Computed values

compound; case; theory; shortest Rh-Rh bond length in the cluster [angstrom]; distance to the nearest surface O atom [angstrom]; total Bader charge of the cluster [e]; net spin magnetisation of the cluster by Hirshfeld partitioning [μB]; E_adh, frozen free-cluster reference (positive = bound) [eV]
adsorbed rhodium cluster of 4 atoms on clean monoclinic WO3(001); lowest-energy 3D or upright configuration; r2SCAN+rVV10; 2.39; 2.00; 1.05; 1.0; 5.24